Bi$_{2}$In$_{2}$STe$_{5}$ (P2/m, No. 10) by DFT-LDA => average DOS within approximately ±0.4 eV of the Fermi level 0.433 states/eV per atom
Ru$_{4}$GeSi$_{3}$ (P4/mmm, No. 123), In$_{Ge}$, 1 in every 4 substituted by r2SCAN+SOC => average DOS within approximately ±0.4 eV of the Fermi level 0.190 states/eV per atom
La$_{9}$ScSn$_{2}$ (P4/mmm, No. 123), Va$_{La}^{0}$ (site 3 of 4), calculated in a cell of 24 atoms by r2SCAN meta-GGA => average DOS within approximately ±0.4 eV of the Fermi level 1.287 states/eV per atom
HfZrO (Cmmm, No. 65) by r2SCAN meta-GGA => average DOS within approximately ±0.4 eV of the Fermi level 0.469 states/eV per atom, alloy formation enthalpy from the P42/mnm parent compounds Zr$_{2}$O and Hf$_{2}$O 1.657 meV atom⁻¹
PdAgZn$_{2}$ (P4/mmm, No. 123), Au$_{Pd}$, 1 in every 8 substituted by r2SCAN meta-GGA => average DOS within approximately ±0.4 eV of the Fermi level 0.306 states/eV per atom
PtAgF$_{4}$ (Fmmm, No. 69), Cd$_{Ag}$, 1 in every 4 substituted by r2SCAN meta-GGA => average DOS within approximately ±0.4 eV of the Fermi level 0.916 states/eV per atom
As$_{3}$Se$_{2}$ (C2/m, No. 12) by rev-vdW-DF2 => average DOS within approximately ±0.4 eV of the Fermi level 0.407 states/eV per atom
CdSn6ZnO8 (Pm) by r2SCAN+D3(BJ) => average DOS within approximately ±0.4 eV of the Fermi level 0.126 states/eV per atom
full-Heusler HfNi$_{2}$Sn (Fm$\bar{3}$m, No. 225) by DFT-LDA => average DOS within approximately ±0.4 eV of the Fermi level 0.524 states/eV per atom
Hf$_{2}$Pt$_{3}$Se$_{5}$Te$_{5}$ (P1, No. 1), Li$_{i}^{0}$, calculated in a cell of 30 atoms by r2SCAN+rVV10 => average DOS within approximately ±0.4 eV of the Fermi level 0.333 states/eV per atom
Sr$_{2}$Pd$_{4}$ZnP$_{3}$ (C222, No. 21), Li$_{Pd}$ (site 1 of 3), 1 in every 12 substituted by r2SCAN+SOC => average DOS within approximately ±0.4 eV of the Fermi level 0.417 states/eV per atom
LiRaAgAs$_{2}$ (I$\bar{4}$m2, No. 119) by HSE06 hybrid DFT (remark: doubtful: the average over energy may be far from the value at the Fermi level itself, and can even change the other way) => average DOS within approximately ±0.4 eV of the Fermi level 0.089 states/eV per atom